## amorphous In-Ga-Zn oxide (In:Ga:Zn = 5:1:3), In atom (bonded to 6 O; 3.95 Å from the defect) at an O vacancy holding one H (charge +1; as H on metal; the missing O was bonded to 2 In and 2 Zn; nearest metals Zn at 1.8 Å, In at 2.2 Å, In at 2.2 Å, Zn at 2.9 Å and Zn at 3.5 Å)
DFT (r2SCAN) results
remark: not checked against measurements; a learned potential made the glass; without the cell's charged background, about 0.2 eV higher per unit of positive charge; with the core hole its sign may differ
initial-state In 1s binding-energy shift (relative to its element's mean in the defect-free film): -0.07 eV
initial-state In 1s binding-energy shift (relative to the same atom without the defect): -0.04 eV

## Mo (Im-3m, No. 229), randomly distributed substitutional Cr on Mo sites, 6.0 per 100 lattice sites, begun with parallel moments
LDA on PBEsol geometries results
density of states at the Fermi level: 0.58 states/(eV atom)